Calculated properties

At the PBE level, AgAlSe2 in Pm (remark: doubtful: the average over energy may be far from the value at the Fermi level itself, and can even change the other way) shows a density of states within about 0.4 eV of the Fermi level of 0.390 states/eV per atom.
At the PW91 level, CoIr in P4mm shows a density of states within about 0.4 eV of the Fermi level of 1.286 states/eV per atom, a spin polarisation near the Fermi level of -21.34 % and a largest spin moment on one atom of 1.788 μB.
According to r²SCAN+D3(BJ)-ATM+SOC, Ti8Mo4CN3 in P-3m1 has a density of states within about 0.4 eV of the Fermi level of 0.834 states/eV per atom.
At the PBE level, pyrite-type PdSb2 shows a density of states within about 0.4 eV of the Fermi level of 0.377 states/eV per atom.
At the PBE level, CaTi2O4 in Cmcm shows a density of states within about 0.4 eV of the Fermi level of 0.415 states/eV per atom.
At the r2SCAN level, Au5Pd3Sn8 in P-3m1 (-0.75% biaxial strain in the (0001) plane) shows a density of states within about 0.4 eV of the Fermi level of 0.346 states/eV per atom, an energy relative to the unstrained cell of 1.033 meV/atom and a mean in-plane stress, positive in tension of -1.031 GPa.
According to PBEsol, MgCu2O3 in Cmc2_1 has a density of states within about 0.4 eV of the Fermi level of 0.795 states/eV per atom.
At the revPBE level, FeCoB in Pbcm shows a density of states within about 0.4 eV of the Fermi level of 0.797 states/eV per atom, a spin polarisation near the Fermi level of -39.53 % and a largest spin moment on one atom of 2.087 μB.
At the PBEsol level, Ge2SiC in Pmm2 shows a density of states within about 0.4 eV of the Fermi level of 0.147 states/eV per atom.
According to PBE, CaOsS3 in Pnma has a density of states within about 0.4 eV of the Fermi level of 0.747 states/eV per atom and an energy relative to the I4/mcm structure of -94.53 meV/atom.
According to PBE, MnFeCo2Pt2Ni2 in P4/mmm has a density of states within about 0.4 eV of the Fermi level of 0.952 states/eV per atom, a spin polarisation near the Fermi level of -22.15 % and a largest spin moment on one atom of 3.232 μB.
At the PBE level, Pt2Hg2O7 in Fd-3m (on the lattice of Ru2Hg2O7) (remark: doubtful: the average over energy may be far from the value at the Fermi level itself, and can even change the other way) shows a density of states within about 0.4 eV of the Fermi level of 0.492 states/eV per atom.
At the GFN1-xTB (tight binding) level, TiMoSSe3 in P3m1 ((0001) in-plane biaxial strain of -2%) (remark: doubtful: it relaxed to a cell whose proportions differ from the given one's by over 8%) shows a density of states within about 0.4 eV of the Fermi level of 0.444 states/eV per atom, an energy relative to the unstrained cell of 6.389 meV/atom and a mean in-plane stress, positive in tension of -3.043 GPa.
According to RPBE+D3, InAg7O4 in C2/m has a density of states within about 0.4 eV of the Fermi level of 0.086 states/eV per atom.
According to PBEsol, Zr3Ta3Mo2Si4 in Amm2 (+2.4% shear strain between [100] and [001]) has a density of states within about 0.4 eV of the Fermi level of 0.643 states/eV per atom, an energy relative to the unstrained cell of 4.100 meV/atom and a shear stress of 3.352 GPa.
At the r2SCAN level, Ga4Al2Sb2PN3 in Pm (+2.4% uniaxial strain along [001]) shows a density of states within about 0.4 eV of the Fermi level of 0.202 states/eV per atom.
At the PBEsol level, AuCo2Sn in P-6m2 (alternating spin-up and spin-down (10-10) planes) shows a density of states within about 0.4 eV of the Fermi level of 1.143 states/eV per atom, a largest spin moment on one atom of 1.132 μB and an energy relative to the ferromagnetic start of 6.60 meV per Co atom.
According to PBE+rVV10L, Li2Pd3TeO8 in R-3m has a density of states within about 0.4 eV of the Fermi level of 0.484 states/eV per atom.
According to PBEsol, HfMoTi2O8 in P2 has a density of states within about 0.4 eV of the Fermi level of 0.326 states/eV per atom and a largest spin moment on one atom of 1.180 μB.
According to r2SCAN, HfTaSi4 in Pmma has a density of states within about 0.4 eV of the Fermi level of 0.346 states/eV per atom.
At the PBEsol level, thiospinel NiCo2S4 ((001) in-plane biaxial strain of +0.75%) shows a density of states within about 0.4 eV of the Fermi level of 0.531 states/eV per atom, an energy relative to the unstrained cell of 1.142 meV/atom and a mean in-plane stress, positive in tension of 1.826 GPa.
At the PBE level, VW4Si10 in I4/mmm (+2% (100) biaxial strain, out-of-plane dimension fixed) shows a density of states within about 0.4 eV of the Fermi level of 0.229 states/eV per atom, an energy relative to the unstrained cell of 16.34 meV/atom and a mean in-plane stress, positive in tension of 9.309 GPa.
At the r²SCAN+rVV10 level, Al3B5As8 in Pm shows a density of states within about 0.4 eV of the Fermi level of 0.180 states/eV per atom.
According to r2SCAN, NbVWS8 in Cm has a density of states within about 0.4 eV of the Fermi level of 0.236 states/eV per atom.
According to r2SCAN, In3Ag5O4 in C2/m has a density of states within about 0.4 eV of the Fermi level of 0.086 states/eV per atom.
At the r²SCAN+rVV10 level, AlB5P6 in Amm2 shows a density of states within about 0.4 eV of the Fermi level of 0.051 states/eV per atom.
At the PBE level, TiNb5C3N3 in Cm ((010) in-plane biaxial strain of -1.6%) shows a density of states within about 0.4 eV of the Fermi level of 0.386 states/eV per atom, an energy relative to the unstrained cell of 10.55 meV/atom and a mean in-plane stress, positive in tension of -9.795 GPa.
According to PBE, NbW2TiO8 in Cmmm has a density of states within about 0.4 eV of the Fermi level of 0.422 states/eV per atom.
At the PBE level, NbTiSi4 in C2/m ((001) in-plane biaxial strain of -0.75%) shows a density of states within about 0.4 eV of the Fermi level of 0.397 states/eV per atom.
According to optB86b-vdW, CsMo2O6 in Fd-3m has a density of states within about 0.4 eV of the Fermi level of 0.466 states/eV per atom, a spin polarisation near the Fermi level of 39.49 % and a largest spin moment on one atom of 0.375 μB.
At the LDA level, MoReS4 in P-3m1 (at 0.5 GPa) shows a density of states within about 0.4 eV of the Fermi level of 0.430 states/eV per atom.
According to rev-vdW-DF2, HfRe2 in P6_3/mmc ((0001) in-plane biaxial strain of +1.5%) has a density of states within about 0.4 eV of the Fermi level of 0.889 states/eV per atom, an energy relative to the unstrained cell of 9.493 meV/atom and a mean in-plane stress, positive in tension of 5.911 GPa.